Computed values

Formula & Space group & System & Method & Calculated direct band gap [eV] \\
\hline
CdB2HfO6 & R-3 & +2.4% biaxial strain in the (0001) plane & r²SCAN+rVV10 & 4.807 \\